DFT results

When AgVTeO6 (P-31c) is calculated with r2SCAN, the average electron effective mass is 0.92 m_0.

We ran r2SCAN+U on the strontium nickel ruthenium oxide Sr3NiRu2O9 (P-3m1) and found that its average electron effective mass is 6.60 m_0.